DFT results

crystal, case, theory, remark, slab energy in excess of the bulk crystal divided by the total area of both surfaces [J/m^2], energy above the bulk monoclinic (P21/c) polymorph [meV per cation], magnitude of the vacuum-level step across the film [eV]
a free-standing (101) film of 5 cation layers cut from non-polar orthorhombic (Pbcn) ZrO2, "indexed on a 5.0 × 5.6 × 5.2 Å cell, bare", HSE06 on r2SCAN+rVV10 geometries, "not checked against measurements; the Pbcn crystal isn't quite a minimum; the film left that phase as it relaxed, and what it became depends on the search", 1.491, 866.8, 1.06